DFT results

We ran r2SCAN+rVV10 on SiH2(NEt2)2 adsorbed on bare C54-TiSi2(001) (molecular adsorption, coverage 0.64 nm⁻²) (remark: partly dissociated, with a bond stretched by over 18%; the thin slab distorts; the surface is metastable, as it has a lower form) and found that its net atoms-in-molecules (Bader) charge on the adsorbate is -0.78 e and its adsorption-induced work function change is -0.40 eV.